{"compound": "rhombohedral LaNaSTe", "space_group": "R-3m", "method": "r²SCAN+rVV10", "minimum lanthanum–sulfur bond distance d_min [Å]": 2.86, "minimum sodium–tellurium bond distance d_min [Å]": 3.00}
{"compound": "Cs2HgPu3O12", "space_group": "C2/m", "method": "DFT (r2SCAN)", "minimum plutonium–oxygen bond distance d_min [Å]": 1.79, "minimum mercury–oxygen bond distance d_min [Å]": 2.25, "minimum cesium–oxygen bond distance d_min [Å]": 3.12}
{"compound": "tetragonal Ca₄CoO₁₄Si₄Zn", "space_group": "P-4", "method": "r²SCAN+U", "minimum silicon–oxygen bond distance d_min [Å]": 1.60, "minimum zinc–oxygen bond distance d_min [Å]": 1.93, "minimum cobalt–oxygen bond distance d_min [Å]": 1.95, "minimum calcium–oxygen bond distance d_min [Å]": 2.38}
{"compound": "monoclinic AuS₂Sb", "space_group": "C2/c", "method": "r²SCAN+rVV10", "minimum gold–sulfur bond distance d_min [Å]": 2.31, "minimum antimony–sulfur bond distance d_min [Å]": 2.45}
{"compound": "monoclinic AsAuSc₄Se₂", "space_group": "P2/m", "method": "DFT (r2SCAN)", "minimum scandium–arsenic bond distance d_min [Å]": 2.71, "minimum scandium–gold bond distance d_min [Å]": 2.74, "minimum scandium–selenium bond distance d_min [Å]": 2.75}
{"compound": "Ca2Pd6B", "space_group": "Fm-3m", "method": "DFT (r2SCAN)", "minimum palladium–boron bond distance d_min [Å]": 2.12, "minimum calcium–palladium bond distance d_min [Å]": 2.94}
{"compound": "Ag2PtO4", "space_group": "C2/m", "method": "DFT (r2SCAN)", "minimum platinum–oxygen bond distance d_min [Å]": 1.91, "minimum silver–oxygen bond distance d_min [Å]": 2.17}
{"compound": "orthorhombic GaHf₄Si₃", "space_group": "Pmm2", "method": "DFT (r2SCAN)", "NN Si–Si separation [Å]": 2.43, "minimum gallium–silicon bond distance d_min [Å]": 2.45, "minimum hafnium–silicon bond distance d_min [Å]": 2.69}
{"compound": "FeSnF6", "space_group": "P-1", "method": "r²SCAN+U", "minimum tin–fluorine bond distance d_min [Å]": 1.97, "minimum iron–fluorine bond distance d_min [Å]": 2.04}
{"compound": "trigonal IO₈PaS₂", "space_group": "P-3m1", "method": "DFT (r2SCAN)", "minimum sulfur–oxygen bond distance d_min [Å]": 1.42, "minimum protactinium–oxygen bond distance d_min [Å]": 2.25, "minimum protactinium–iodine bond distance d_min [Å]": 3.18}
{"compound": "orthorhombic FeGeLiO₄", "space_group": "Imma", "method": "r²SCAN+U", "minimum germanium–oxygen bond distance d_min [Å]": 1.88, "minimum lithium–oxygen bond distance d_min [Å]": 1.93, "minimum iron–oxygen bond distance d_min [Å]": 2.02}
{"compound": "monoclinic Fe₂I₈Ir", "space_group": "Cm", "method": "r²SCAN+U+rVV10", "minimum iron–iodine bond distance d_min [Å]": 2.51, "minimum iridium–iodine bond distance d_min [Å]": 2.68}
{"compound": "orthorhombic BaCa₁₄Y", "space_group": "Amm2", "method": "DFT (r2SCAN)", "NN Ca–Ca separation [Å]": 3.87, "minimum calcium–yttrium bond distance d_min [Å]": 3.87, "minimum barium–calcium bond distance d_min [Å]": 3.94}
{"compound": "rhombohedral Rh₃Sn₂Ti₂", "space_group": "R3m", "method": "DFT (r2SCAN)", "minimum rhodium–tin bond distance d_min [Å]": 2.64, "minimum titanium–rhodium bond distance d_min [Å]": 2.65}
{"compound": "tetragonal Al₃Au₄GeSr₂", "space_group": "P-4m2", "method": "DFT (r2SCAN)", "minimum gold–aluminum bond distance d_min [Å]": 2.57, "minimum gold–germanium bond distance d_min [Å]": 2.65, "minimum strontium–gold bond distance d_min [Å]": 3.40}
{"compound": "cubic CuInZr", "space_group": "F-43m", "method": "DFT (r2SCAN)", "minimum copper–indium bond distance d_min [Å]": 2.69, "minimum zirconium–copper bond distance d_min [Å]": 2.69}